{"compound": "clean surface of Al₂O₃ in the amorphous phase", "system": "surface Al atom (bonded to 5 O; 2.5 Å below the adsorbate-free surface's top heavy atom) beside intact adsorbed RuCp2, 0.90 nm⁻² coverage", "method": "HSE06 ΔSCF on r²SCAN+rVV10 geometries", "remark": "its lab check passed, but had no case like this; one small patch, and a learned potential made the glass; its calibration, in a metal, may not carry over; a bond of the surface opens", "Al 2p3/2 binding energy (referenced to the vacuum level of the adsorbate-free surface, calibrated to one measured line) [eV]": 80.15}